First-principles data

Within HSE, ZrIr2In (I4/mmm) is found to have a density of states within about 0.2 eV of the Fermi level of 0.193 states/eV per atom and a mean Fermi velocity of 9.992 10⁵ m/s.